Simulation summary

- GaRhZr4 (space group P4/mcc, no. 124): r2SCAN ρ_calc 7.38 g/cm3, energy relative to the most stable decomposition products 22 meV atom⁻¹, atomization energy per atom 5.71 eV/atom, total DOS at the Fermi energy 1.38 per eV per atom
- ZnMg2SeS2 (space group Cmc21, no. 36): r²SCAN+rVV10 ρ_calc 3.16 g/cm3, energy relative to the most stable decomposition products 55 meV atom⁻¹, atomization energy per atom 3.72 eV/atom
- Bi10Te3 (space group R-3m, no. 166): HSE06+D3 ρ_calc 9.58 g/cm3, energy relative to the most stable decomposition products 2 meV atom⁻¹
- Sc2GeTe4 (space group C2/m, no. 12): r2SCAN ρ_calc 5.33 g/cm3, energy relative to the most stable decomposition products 49 meV atom⁻¹, atomization energy per atom 4.00 eV/atom
- orthorhombic lithium indium disulfide: r2SCAN ρ_calc 3.37 g/cm3, energy relative to the most stable decomposition products -63 meV atom⁻¹, atomization energy per atom 3.61 eV/atom [measured: density 3.52 g/cm³ (single crystal, as-grown, yellowish)]
- Bi4Se3S3 (space group R3m): r²SCAN+rVV10 ρ_calc 7.05 g/cm3, energy relative to the most stable decomposition products 9 meV atom⁻¹, atomization energy per atom 3.19 eV/atom
- RhOsSc2 (space group Fm-3m, no. 225): r2SCAN ρ_calc 9.67 g/cm3, energy relative to the most stable decomposition products 22 meV atom⁻¹, atomization energy per atom 6.12 eV/atom, total DOS at the Fermi energy 0.48 per eV per atom
- perovskite strontium hafnium sulfide (space group Pnma, no. 62): r2SCAN ρ_calc 5.17 g/cm3, energy relative to the most stable decomposition products 7 meV atom⁻¹, atomization energy per atom 5.49 eV/atom